| Formula | Case | Functional | Remark | ¹⁷O NMR quadrupolar coupling parameter C_Q [MHz] |
|---|---|---|---|---|
| amorphous InGaZnO₄ | O atom (bonded to 1 In and 2 Ga; to 1 In, 2 Ga and 1 Zn without the defect; 2.83 Å from the defect) at an O vacancy (charge +2; the missing O was bonded to 1 In, 1 Ga and 2 Zn; nearest metals Zn at 2.2 Å, Zn at 2.4 Å, In at 2.4 Å, Ga at 3.0 Å and In at 3.6 Å) | HSE06 on r2SCAN geometries | such values missed their lab check; a learned potential made the glass; includes a lasting rearrangement of the glass | 5.34 |